First-principles data

α-cristobalite SiO2(101) with 2.4 OSiMe3 and 2.4 OH per nm², O atom (in a molecule with no bond to the surface; bonded to C; accepting an H bond from O) of intact adsorbed tBuCOOH, coverage 0.61 per nm²
functional: HSE06 ΔSCF on r2SCAN+rVV10 geometries
remark: not checked against measurements; one of several forms of this termination; at best metastable, as a reacted form is lower
core-level O 1s binding-energy shift (relative to O bonded to C in gaseous tBuCOOH): -0.93 eV

MgO in Fm-3m, No. 225, pair made of the O vacancy and an Al-on-Mg substitution, charge +1, atom: O with 1 Al at 1.94 Å and 5 Mg at 2.12 to 2.26 Å, 1.9 Å from the defect
functional: PBEsol ΔSCF on r2SCAN geometries
remark: such values missed their lab check
O 1s XPS chemical shift relative to the defect-free host: 0.76 eV

amorphous In-Zn oxide (In:Zn = 1:1), O atom (neighbours Zn at 1.93 Å (which has 4 O), Zn at 1.97 Å (4 O), In at 2.11 Å (6 O), Zn at 2.11 Å (4 O)), defect-free, quenched sample 5
functional: r2SCAN ΔSCF
remark: not checked against measurements; a learned potential made the glass
O 1s binding energy relative to the average for oxygen in the defect-free film: 0.10 eV

HfO2(-111) (monoclinic, hydroxylated, 2.3 terminal OH + 2.3 bridging OH + 2.3 H2O per nm²), O atom (bonded to O and 2 Hf of the surface) of adsorbed atomic O, coverage 0.76 per nm²
functional: PBEsol ΔSCF on r2SCAN+rVV10 geometries
remark: not checked against measurements; less sure, as electrons probably drifted into a level that the hole pulls down
O 1s BE shift from O with 2 bonded H neighbors in H2O vapor: -2.80 eV

non-crystalline Ga-Zn oxide of metal composition Ga:Zn = 1:5, O atom (neighbours Zn at 1.94 Å (which has 3 O), Zn at 1.96 Å (4 O), Zn at 2.01 Å (4 O), Zn at 2.03 Å (4 O); 2.75 Å from the defect) at an O vacancy holding one H (charge -1; as H on metal; the missing O was bonded to 5 Zn; nearest metals Zn at 2.0 Å, Zn at 2.0 Å, Zn at 2.2 Å, Zn at 2.4 Å and Zn at 2.5 Å)
functional: LAK ΔSCF on r2SCAN geometries
remark: not checked against measurements; a learned potential made the glass; it may ionize in a larger cell; metals trap two of the electrons, and in HSE06 such forms are almost never as stable as charge +1; without the cell's charged background, about 0.2 eV higher per unit of positive charge
O 1s binding energy relative to the average for oxygen in the defect-free film: -0.10 eV

gaseous thionyl chloride (SOCl2), O atom (bonded to S), isolated molecule
functional: all-electron r2SCAN ΔSCF on r2SCAN+rVV10 geometries
O 1s BE shift from O with 2 bonded H neighbors in H2O vapor: -0.76 eV

non-crystalline In-Zn oxide of metal composition In:Zn = 1:5, O atom (neighbours Zn at 1.95 Å (which has 4 O), Zn at 1.96 Å (4 O), Zn at 1.96 Å (4 O), Zn at 2.01 Å (4 O)), defect-free, quenched sample 4
functional: LAK ΔSCF on r2SCAN geometries
remark: not checked against measurements; a learned potential made the glass
O 1s binding energy relative to the average for oxygen in the defect-free film: 0.20 eV

SiO2 on the polar planes of GaN, added O atom (bonded to 1 H at 0.97 Å and 2 Ga at 1.99 to 2.01 Å; 0.6 Å into the amorphous SiO2 from the interface at the Ga face (0001) of GaN) at a Ga dangling bond (backed by three N) with added OH (charge 0; 0.4 Å into the amorphous SiO2 from the interface at the Ga face (0001) of GaN) in a stack
functional: r2SCAN ΔSCF on HSE06 geometries
remark: atoms' shifts narrowly missed their lab check; one small model of the interface
O 1s binding energy shift relative to the average inside the defect-free amorphous SiO2: -0.20 eV

amorphous indium gallium zinc oxide with an atomic ratio of In:Ga:Zn = 2:1:1, O atom (of those within 4 Å) whose 1s level changes most at an O vacancy holding one H (charge +1)
functional: HSE06 ΔSCF on r2SCAN geometries
remark: not checked against measurements; a learned potential made the glass; without the cell's charged background, about 0.2 eV higher per unit of positive charge; some sites include a lasting rearrangement of the glass
mean shift in O 1s core-electron binding energy (ΔCEBE) across 24 sites, measured from the oxygen average in the defect-free film: 0.26 eV
minimum ΔE_B(O 1s) over 24 sites, referenced to the mean for O in the defect-free film: -0.56 eV
O 1s core-level binding energy shift relative to the O average in the defect-free film (maximum over 24 sites): 0.88 eV
mean O 1s binding-energy shift of the 5 sites coordinated by 3 In and 1 Ga, referenced to the mean for O in the defect-free film: 0.50 eV

orthorhombic HfO2(100) on amorphous Al2O3, O atom (bonded to 4 Al at 1.78 to 2.03 Å; 1.5 Å into the amorphous Al2O3 from the interface) in a stack
functional: HSE06 ΔSCF
remark: atoms' shifts narrowly missed their lab check; one small model of the interface
O 1s binding energy shift relative to the average inside the amorphous Al2O3: -0.31 eV

non-crystalline In-Zn oxide of metal composition In:Zn = 2:1, O atom (neighbours Zn at 2.02 Å (which has 4 O), In at 2.10 Å (5 O), In at 2.14 Å (4 O), In at 2.19 Å (6 O)), defect-free, quenched sample 6
functional: r2SCAN ΔSCF
remark: not checked against measurements; a learned potential made the glass
O 1s binding energy relative to the average for oxygen in the defect-free film: 0.47 eV

non-crystalline In-Ga oxide of metal composition In:Ga = 1:2, O atom (neighbours Ga at 1.83 Å (which has 4 O), Ga at 1.93 Å (4 O), Ga at 1.94 Å (5 O)), defect-free, quenched sample 6
functional: r2SCAN ΔSCF
remark: not checked against measurements; a learned potential made the glass
O 1s binding energy relative to the average for oxygen in the defect-free film: 0.65 eV

Si(001)–Si2N2O interface, O atom (bonded to 2 Si at 1.65 to 1.66 Å with an angle of 131°; 0.7 Å from the defect's centre; 3.3 Å into the amorphous Si2N2O from the interface) at an N vacancy (charge 0; spin moment 1 μB; 2.7 Å into the amorphous Si2N2O from the interface) in a stack
functional: PBEsol ΔSCF on HSE06 geometries
remark: atoms' shifts narrowly missed their lab check; one small model of the interface; the mean of any spin-split line; atoms move off their sites
O 1s binding energy shift relative to the average inside the defect-free amorphous Si2N2O: 0.03 eV

low-density a-InGaZnO4 model with ρ = 5.53 g·cm⁻³, O atom (neighbours Zn at 1.92 Å (which has 3 O), In at 2.07 Å (6 O), In at 2.14 Å (4 O); 2.65 Å from the defect) at an O vacancy with one H 2.2 Å away (charge -1; as H on metal; the missing O was bonded to 2 In and 1 Ga; the metals nearest to the vacant site are In at 1.4 Å, In at 1.9 Å, Ga at 2.9 Å, Zn at 3.0 Å and Ga at 3.1 Å)
functional: HSE06 ΔSCF on r2SCAN geometries
remark: not checked against measurements; a learned potential made the glass; it may ionize in a larger cell; metals trap two of the electrons, and in HSE06 such forms are almost never as stable as charge +1; without the cell's charged background, about 0.2 eV higher per unit of positive charge
O 1s binding energy relative to the average for oxygen in the defect-free film: -1.06 eV

clean Rh(111), O atom (in C4CrO4; bonded to C, and to Rh of the surface; one of 2 alike) of reacted Cr(CO)6 (split into C4CrO4 (on Rh) and 2 × CO (on Rh)), coverage 1.01 per nm²
functional: r2SCAN ΔSCF on r2SCAN+rVV10 geometries
remark: not checked against measurements; other products may be lower
ΔBE(O 1s) vs. O bonded to C in Cr(CO)6(g) (adsorbate-free surface work function Φ added): -3.77 eV
O 1s BE shift, initial-state part (adsorbate-free surface WF added, reference: O bonded to C in gas-phase Cr(CO)6): -0.66 eV
O 1s BE shift due to final-state effects, referenced to O bound to C in Cr(CO)6 vapor (WF of the adsorbate-free surface added to the BE): -3.11 eV

amorphous indium gallium zinc oxide with an atomic ratio of In:Ga:Zn = 10:1:1, O atom (neighbours Ga at 1.84 Å (which has 4 O), In at 2.02 Å (6 O), In at 2.10 Å (6 O); 2.98 Å from the defect) at an O vacancy (charge 0; the missing O was bonded to 2 Ga and 1 Zn; nearest metals Ga at 1.5 Å, Ga at 1.7 Å, Zn at 2.1 Å, Ga at 3.2 Å and In at 3.5 Å)
functional: LAK ΔSCF on r2SCAN geometries
remark: not checked against measurements; a learned potential made the glass; it may ionize in a larger cell
O 1s binding energy relative to the average for oxygen in the defect-free film: -0.37 eV